Computed values

BiO$_8$SbY$_2$ [Cmmm, no. 65] was studied in r2SCAN meta-GGA (remark: without LO-TO splitting), where its ω$_{max}$(Γ) equals 729 cm⁻¹.
Co$_4$NbNi [F-43m, no. 216] was studied in r2SCAN meta-GGA, where its E$_f$ equals -0.03 eV per atom.
Within MS1, Ca2MgNBi [P4/mmm] is found to have an E$_f$ of -0.86 eV per atom.
HfS$_6$TiZr [Cm, no. 8] (under uniaxial strain of +2.4% in the [010] direction) was studied in PET-OMAD-S+D3(BJ) (machine-learned potential), where its lowest zone-center optical phonon frequency (negative if imaginary) equals 61.12 cm⁻¹.
K4Na2PBi [P-6m2] was studied in HSE06 hybrid DFT, where its mass per unit volume equals 2.614 g/cm³, its average nearest-neighbor distance equals 3.287 angstrom, its unit cell dimension a equals 5.488 angstrom, its c-axis lattice parameter equals 10.77 angstrom and its Bi-site bond length averaged over the 3 nearest neighbours equals 3.168 angstrom.
CGe$_4$Pb [P3m1, no. 156] (lattice fixed to that of SnGe$_4$C) was studied in HSE06 hybrid DFT (remark: without LO-TO splitting), where its ω$_{max}$(Γ) equals 630 cm⁻¹.
LaCu4In [F-43m] (+1% biaxial strain in the (001) plane) was studied in HSE06 hybrid DFT, where its atomic volume equals 17.2 Å³ per atom.
Within HSE06 hybrid DFT, MoSc$_2$Zn [P4/mmm, no. 123] is found to have a DOS within ~0.2 eV of E$_F$ of 1.009 states/eV per atom and an average electron speed at the Fermi level of 4.025 10⁵ m/s.
ordered Hg$_{0.25}$Zn$_{0.75}$Te [Cm, no. 8] was studied in Stillinger-Weber (force field), where its Debye temperature from elastic constants equals 190.6 K.
Within B3LYP+SOC, ordered Mg$_{0.5}$Hg$_{0.5}$Te [P-4m2, no. 115] (+1% biaxial strain parallel to (001)) is found to have a calculated E$_{gap}$ of 1.20 eV.
B$_2$Ru$_3$Sc [P6/mmm, no. 191] was studied in PET-OMat-S (machine-learned potential), where its elastic stiffness coefficient c$_{44}$ equals 117.9 GPa, its Poisson's ratio from the Hill-averaged bulk and shear moduli equals 0.339, its v$_L$ (polycrystal) equals 6.516 km/s, its polycrystalline transverse sound velocity equals 3.219 km/s and its Debye temperature from elastic constants equals 460.7 K.
CaPtZn$_2$ [P4/mmm, no. 123] was studied in MACE-MPA-0 (machine-learned potential), where its elastic stiffness coefficient c$_{44}$ equals 22.49 GPa, its Poisson's ratio from the Hill-averaged bulk and shear moduli equals 0.347, its v$_L$ (polycrystal) equals 3.529 km/s, its polycrystalline transverse sound velocity equals 1.707 km/s and its Debye temperature from elastic constants equals 216.6 K.
Within PBEsol on HSE06 bands with spin–orbit coupling, wurtzite BeS (P = 4 GPa) is found to have an orientation-averaged mobility of holes at 300 K of 194.1 cm² V⁻¹ s⁻¹, a basal-plane hole mobility at 300 K of 221.1 cm² V⁻¹ s⁻¹ and an out-of-plane (c-axis) hole mobility at 300 K of 139.9 cm² V⁻¹ s⁻¹.
Within LDA+U, Cu$_2$O$_6$SnTi [Pmm2, no. 25] (remark: not the ground state) is found to have a highest spin magnetic moment among all atomic sites of 0.647 Bohr magnetons.
Within AM05, Ba$_3$Bi$_2$Ca$_3$H$_3$Sb [R32, no. 155] is found to have an atomic volume of 28.4 Å³ per atom.
Within DFT (PBEsol), Mg$_2$SeTe$_3$Zn$_2$ [P-4m2, no. 115] is found to have an E$_f$ of -0.64 eV per atom.
Within r2SCAN meta-GGA, Ga$_2$LuPd$_2$ [I4/mmm, no. 139] (lattice fixed to that of LuPd$_2$Si$_2$) is found to have a ρλ along the c-axis of 12.45 10⁻¹⁶ Ω m².
Within rev-vdW-DF2, Al$_3$CaGe$_2$La$_2$Pt [Amm2, no. 38] is found to have an atomic volume of 22.3 Å³ per atom.
Within DFT (PBEsol), BaH$_4$Pt [Immm, no. 71] is found to have a lowest zone-center optical phonon frequency (negative if imaginary) of 85.39 cm⁻¹.
Within r2SCAN meta-GGA, LaLuO$_3$ [P-6m2, no. 187] is found to have an E$_f$ of -3.49 eV per atom.
Within DFT (PBEsol), AlAsIn$_2$P$_2$ [I-4m2, no. 119] is found to have a calculated E$_{gap}$ of 0.84 eV.
Within HSE06 hybrid DFT, AgInZr [F-43m, no. 216] is found to have a G$_H$ of 45.85 GPa, a Hill-averaged Young's modulus of 119.2 GPa, an elastic stiffness coefficient c$_{11}$ of 146.2 GPa, an elastic stiffness coefficient c$_{12}$ of 75.45 GPa, an elastic stiffness coefficient c$_{44}$ of 54.55 GPa and a Poisson's ratio from the Hill-averaged bulk and shear moduli of 0.299.
H$_4$La$_2$Te [R-3m, no. 166] was studied in ωB97X, where its calculated E$_g$^dir equals 7.166 eV.
Within M11-L, KLiNb$_2$O$_6$ [R3m, no. 160] is found to have a harmonic average of the effective mass of holes over crystal directions of 1.711 m_0.
Within MACE-MPA-0 (machine-learned potential), AuHfZn$_2$ [F-43m, no. 216] is found to have an E$_f$ of -0.29 eV per atom.
K3YNb2O8 [P-3m1] was studied in DFT (PBEsol), where its mean high-frequency relative permittivity equals 3.269, its directionally averaged long-wavelength refractive index equals 1.808 and its birefringence Δn (n$_e$ − n$_o$) equals 0.033.
Al$_2$As$_4$In$_4$NSb [Pm, no. 6] was studied in vdW-DF3-opt2, where its calculated E$_{gap}$ equals 0.00 eV.
FrLiHgS2 [I-4m2] was studied in DFT (PBEsol), where its harmonic average of the effective mass of holes over crystal directions equals 0.451 m_0, its G$_H$ equals 16.89 GPa, its Hill-averaged Young's modulus equals 42.32 GPa, its elastic stiffness coefficient c$_{11}$ equals 62.70 GPa and its elastic stiffness coefficient c$_{12}$ equals 11.46 GPa.
Within DFT (PBEsol), C$_2$TaTi$_2$V [Cm, no. 8] is found to have a B$_0$ of 188 GPa.
AlRu$_3$Ta$_2$ [Cmmm, no. 65] was studied in HSE06 hybrid DFT, where its DOS within ~0.2 eV of E$_F$ equals 0.444 states/eV per atom.
Within DFT (PBEsol), ordered ZnS$_{0.5}$Se$_{0.5}$ [I-42d, no. 122] (+0.5% biaxial strain parallel to (110)) is found to have a calculated E$_{gap}$ of 1.60 eV.
Co$_2$CuTi$_2$ [Immm, no. 71] was studied in PET-OMat-S (machine-learned potential) (remark: without LO-TO splitting), where its ω$_{max}$(Γ) equals 322 cm⁻¹.